Computed values

When C₁₀H₁₆Cu₃N₁₀Zn (P1̄) is calculated with r²SCAN+rVV10, the elastic modulus c11 is 44.3 GPa, the elastic modulus c12 is 15.9 GPa, the elastic modulus c13 is 21.6 GPa, the elastic modulus c22 is 19.5 GPa, the elastic modulus c23 is 14.9 GPa and the elastic modulus c33 is 45.6 GPa. When Al₁₂InMg₁₆ (Cm) is calculated with r²SCAN, the elastic modulus c44 is 36.2 GPa, the elastic modulus c55 is 19.7 GPa, the elastic modulus c66 is 20.9 GPa, the elastic modulus c15 is -0.3 GPa, the elastic modulus c25 is 0.0 GPa and the elastic modulus c35 is -1.4 GPa. When KRuO₄ (potassium perruthenate) (I4₁/a) is calculated with r²SCAN, the elastic modulus c11 is 39.3 GPa, the elastic modulus c12 is 22.9 GPa, the elastic modulus c13 is 17.1 GPa, the elastic modulus c33 is 38.6 GPa, the elastic modulus c44 is 14.3 GPa and the elastic modulus c66 is 17.2 GPa. We ran r²SCAN on Ca2YAu6 (C2/m) (remark: elastically unstable) and found that its elastic modulus c44 is 0.5 GPa, its elastic modulus c55 is 33.9 GPa, its elastic modulus c66 is 6.7 GPa, its elastic modulus c15 is -11.0 GPa, its elastic modulus c25 is -7.4 GPa and its elastic modulus c35 is 1.5 GPa.